DFT results

HSE run on HfTi2GaB (P4/mmm) finished: incompressibility = 141 GPa
SevenNet-l3i5 (machine-learned potential) run on MgOSrTe (No. 186) finished: incompressibility = 40 GPa
r²SCAN run on CuAl2-type NiTa2 finished: incompressibility = 230 GPa
PET-OMat-S (machine-learned potential) run on C5Si4Ti (No. 44) finished: incompressibility = 192 GPa
PET-OMat-S (machine-learned potential) run on HgSn3S2Te2 (Cm) finished: incompressibility = 28 GPa
GGA-PBEsol run on CoCu7 (Fmmm) finished: incompressibility = 173 GPa
GGA-PBEsol run on NaGaS2 (P-3m1) finished: incompressibility = 59 GPa
MACE-MPA-0 (machine-learned potential) run on Ag2Cl6GePb (No. 146) finished: incompressibility = 13 GPa
GGA-PBEsol run on Na4PdPtH4 (Cmmm) finished: incompressibility = 30 GPa
MACE-MPA-0 (machine-learned potential) run on Ba2Ca4HfO8 (No. 139) finished: incompressibility = 87 GPa
GGA-PBEsol run on AgCuGeTe4Zn (No. 82) finished: incompressibility = 52 GPa
PET-OMat-S (machine-learned potential) run on Zn7S4Se3 (R3m) finished: incompressibility = 62 GPa
MACE-MPA-0 (machine-learned potential) run on Al3Co2Pd (No. 123) finished: incompressibility = 179 GPa
HSE run on GeNiTi (No. 189) finished: incompressibility = 174 GPa
r²SCAN run on CaMgSn (No. 129) finished: incompressibility = 43 GPa
GGA-PBEsol run on Ba2CaSr (No. 47) finished: incompressibility = 11 GPa
SevenNet-0 (machine-learned potential) run on In2La5LuN2 (No. 139) finished: incompressibility = 73 GPa
PET-OMAD-S (machine-learned potential) run on Br3Cl3Li5Na (No. 1) finished: incompressibility = 21 GPa
PET-MAD-S 1.6+D3(BJ) (machine-learned potential) run on SrCa2NSb (P4/mmm) finished: incompressibility = 60 GPa
DFT-LDA run on Mg2HgZnSe4 (I-42m) finished: incompressibility = 59 GPa
PET-OMat-S+D3(BJ) (machine-learned potential) run on ZrTi2S3H3Br3 (Cm) finished: incompressibility = 54 GPa
EAM (force field) run on AuNi5Pd2 (No. 65) finished: incompressibility = 140 GPa
PET-OMAD-S (machine-learned potential) run on Al2NP (No. 31) finished: incompressibility = 117 GPa
SevenNet-l3i5 (machine-learned potential) run on Sr2Pt2GaGe (P4mm) (remark: doubtful: it relaxed to a cell whose proportions differ from the given one's by over 8%) finished: incompressibility = 36 GPa
PET-MAD-S 1.6 (machine-learned potential) run on AlNb6V (No. 65) finished: incompressibility = 137 GPa
MACE-MPA-0 (machine-learned potential) run on Ag2AuSrY2 (No. 107) finished: incompressibility = 49 GPa
GGA-PBEsol run on AlNiZr (No. 194) finished: incompressibility = 144 GPa
PET-MAD-S 1.6 (machine-learned potential) run on IrKS2 (No. 164) finished: incompressibility = 69 GPa
EAM (force field) run on Cu2Ni5Pd (No. 139) finished: incompressibility = 152 GPa
PET-OMAD-S (machine-learned potential) run on Cu2MgS2Se2Si (No. 42) finished: incompressibility = 72 GPa
B3LYP+SOC run on Hg2Mg2SeTe3 (No. 42) finished: incompressibility = 36 GPa
PET-MAD-S 1.6 (machine-learned potential) run on As2Bi5In7 (No. 160) finished: incompressibility = 39 GPa